First-principles data

r2SCAN+SOC run on Ag7Cu2 in C2/m, (100) surface, 17.3 Å film (remark: doubtful: it includes the strain energy of another functional's geometry) finished: surface energy per unit area = 1.27 J/m²